Crystal & Case & Theory & Remark & Intensity-weighted band center in the harmonic approximation [1/cm] \\
\hline
SiO$_2$ (amorphous, surface OH: 4.1 nm⁻²) & band of the bend of CH bonded to two C and Hf (mixed with the C-C stretch of CH bonded to two C and Hf; the 3rd highest in wavenumber of 5 such; 2 modes per cell) at the reacting site before the step O-H* + O-Hf(C5H5)(NMe2)2* → (O)2Hf(C5H5)(NMe2)* + HNMe2 (earlier: HfCp(NMe2)3 binds at O-H and loses NMe2 as HNMe2), 1.5 nm² supercell & PBEsol & such values missed their lab check in r2SCAN+rVV10; one small patch, and a learned potential made the glass & 1005 \\